{"formula": "C-type Lu₂Si₂O₇", "case": "hafnium at the lutetium position, 1 in 6", "xc": "BLYP", "remark": "doubtful: differences from other cells or methods may come from unequal k-meshes, smearings or other settings", "largest local spin magnetic moment μ_spin [μ_B]": 0.566}
{"formula": "InGa₂AgLa", "sg": "F222, No. 22", "xc": "PBEsol", "atomic volume [Å³ per atom]": 21.2}
{"formula": "AuV₈", "sg": "I4/mmm, No. 139", "case": "(110) facet, 6.3 Å film", "xc": "vdW-DF3-opt1", "work function Φ [eV]": 4.82}
{"formula": "SnIn₂TeO₈", "sg": "Cmmm, No. 65", "case": "(010) facet, 10.5 Å film", "xc": "HISS+SOC", "valence band maximum below the vacuum level [eV]": 9.24}
{"formula": "NiCo₃Ir", "sg": "R3m, No. 160", "xc": "PBEsol", "bulk modulus B [GPa]": 252}
{"formula": "Zr₆NO₂", "sg": "Pnnm, No. 58", "case": "(001) facet, 9.7 Å film", "xc": "r2SCAN", "surface formation energy [J m⁻²]": 1.84}
{"formula": "MoV₅Si₂", "sg": "P4̄m2, No. 115", "xc": "HSE06", "N(E) within ~0.4 eV of EF [states/eV per atom]": 0.805}
{"formula": "Al₃AuNiPdHf₃", "sg": "P3, No. 143", "case": "neutral palladium-on-hafnium antisite, 27-atom cell, from the pure elements", "xc": "SevenNet-0 (machine-learned potential)", "E_f [eV]": 0.43}
{"formula": "AlGa₃In₂Sb₆", "sg": "P4̄m2, No. 115", "case": "thallium at the indium position, 12.5% Tl", "xc": "HSE06", "remark": "doubtful: the k-mesh, or the interpolation on it, may be too coarse", "unit-cell parameter a [Å]": 4.465, "c [Å]": 18.70, "relative variation of the volume per atom [%]": 0.363}
{"formula": "CuTi₁₀Sb₅", "sg": "C2, No. 5", "case": "neutral copper-on-titanium antisite (6-fold site), 32-atom cell", "xc": "LDA", "N(E) within ~0.4 eV of EF [states/eV per atom]": 1.020}
{"formula": "SnHgAg₂SeSTe₂", "sg": "Cm, No. 8", "xc": "PET-OMAD-S (machine-learned potential)", "atomic volume [Å³ per atom]": 29.1}
{"formula": "Mn₄NbZr", "sg": "P3̄m1, No. 164", "xc": "PBEsol", "bulk modulus B [GPa]": 223}
{"formula": "NbRh", "sg": "P2/m", "xc": "r2SCAN", "unit-cell parameter a [Å]": 4.868, "lattice parameter b [Å]": 2.836, "c [Å]": 7.023}
{"formula": "Nb₃TiC₃", "sg": "R3m, No. 160", "case": "(112̄0) facet, 4.6 Å film", "xc": "r2SCAN", "surface formation energy [J m⁻²]": 3.16}
{"formula": "Zn₆CdO₇", "sg": "Imm2, No. 44", "case": "neutral oxygen vacancy defect (site 3 of 4), 28-atom cell", "xc": "vdW-DF2", "calculated widest gap in the density of states around EF [eV]": 0.892, "calculated highest occupied to lowest unoccupied eigenvalue gap [eV]": 0.892}
{"formula": "TiHf₆C₅N₂", "sg": "Cm, No. 8", "case": "neutral nitrogen vacancy defect (next to 3 Hf and 3 Ti), 42-atom cell, from the pure elements", "xc": "PET-OMat-S (machine-learned potential)", "E_f [eV]": 2.69}
{"formula": "Zr2AgSe4", "sg": "I41/amd", "case": "Au substituting for Ag, 1 in 4", "xc": "LDA", "remark": "doubtful: it includes the strain energy of another functional's geometry", "ΔE_sub [eV]": 0.37}
{"formula": "Sc4Pt2AuAg", "sg": "R-3m", "case": "(11-20) surface, 4.7 Å film", "xc": "r2SCAN+SOC", "work function Φ [eV]": 3.56}
{"formula": "InNi₃", "sg": "I4/mmm, No. 139", "case": "(100) facet, 3.8 Å film", "xc": "r2SCAN", "net spin moment [μB per atom]": 0.42}
{"formula": "SnAgAsTe₃", "sg": "P2₁/m, No. 11", "case": "aluminum at the tin position, 1 in 4", "xc": "r2SCAN", "unit-cell parameter a [Å]": 8.621, "lattice parameter b [Å]": 4.180, "c [Å]": 9.888, "average of the 10 shortest interatomic distances from the doping site [Å]": 3.551, "relative variation of the volume per atom [%]": -1.885}
{"formula": "VAu", "sg": "P21/m", "xc": "r2SCAN", "atomic volume [Å³ per atom]": 15.5}
{"formula": "HPb₂PF₁₀", "sg": "P1̄, No. 2", "case": "oxygen at the fluorine position (site 3 of 5), 5% O", "xc": "HSE06", "calculated widest gap in the density of states around EF [eV]": 3.230, "calculated highest occupied to lowest unoccupied eigenvalue gap [eV]": 3.049, "total magnetization of the cell [μ_B]": 1, "largest local spin magnetic moment μ_spin [μ_B]": 0.938}
{"formula": "Mg₂Sr₂Sb₃", "sg": "P1̄, No. 2", "case": "neutral antimony vacancy defect (3-fold site), 28-atom cell", "xc": "r2SCAN", "total magnetization of the cell [μ_B]": 1, "largest local spin magnetic moment μ_spin [μ_B]": 0.172}
{"formula": "Ba2Ga3Sn", "sg": "Pmm2", "case": "Sb substituting for Sn, 1 in 4", "xc": "PET-MAD-S 1.6 (machine-learned potential)", "ΔE_sub [eV]": -0.50}
{"formula": "SnCuAu₂Te₄", "sg": "I4̄2m, No. 121", "case": "neutral gold-on-tin antisite, 32-atom cell", "xc": "PBEsol", "average nearest-neighbor outward relaxation at the defect site [Å]": -0.144, "maximum change in position of a host atom [Å]": 0.154}
{"formula": "Pt₂YCa", "sg": "P4/mmm, No. 123", "case": "(110) facet, 12.2 Å film", "xc": "HSE06", "remark": "doubtful: it includes the strain energy of another functional's geometry", "surface formation energy [J m⁻²]": 0.98}
{"formula": "Al₈AgCuRh₂", "sg": "P1̄, No. 2", "case": "neutral copper-on-aluminum antisite (site 2 of 4), 24-atom cell, from the pure elements", "xc": "r2SCAN", "E_f [eV]": -0.32}
{"formula": "GaNiV", "sg": "P6̄m2, No. 187", "case": "aluminum at the gallium position, 1 in 12", "xc": "PBEsol", "N(E) within ~0.4 eV of EF [states/eV per atom]": 1.001, "DOS spin polarization near EF [%]": 2.60, "largest local spin magnetic moment μ_spin [μ_B]": 0.091}
{"formula": "Sb6Se4S2Te3", "sg": "P-1", "xc": "rev-vdW-DF2", "atomic volume [Å³ per atom]": 28.3}
{"formula": "SnGeTe₃", "sg": "P3̄1m, No. 162", "case": "2D sheet, 3 layers", "xc": "BEEF-vdW", "cleaving energy [J m⁻²]": 0.22}
{"formula": "LiCl", "case": "thin film exposing the (110) face, about 12 Å thick", "xc": "LDA", "valence band maximum below the vacuum level [eV]": 6.09}
{"formula": "Sn₄RhIr₂", "sg": "P1, No. 1", "xc": "PBEsol", "atomic volume [Å³ per atom]": 19.7}